Ge5SnN8 (space group I-4, No. 82) was studied in DFT-PBEsol, where its calculated energy gap equals 1.4 eV.
Within DFT-PBE, an isolated sheet of Hf2MoTiS8 is found to have a calculated energy gap of 0.0 eV.
Within PBE+D3(BJ), cadmium selenate (space group Cmcm, No. 63) (+2.25% strain along the [100] axis, no transverse cell relaxation) is found to have a calculated energy gap of 1.6 eV.
Al2Se2Te (space group R3m, No. 160) was studied in LDA (VWN), where its calculated energy gap equals 0.0 eV.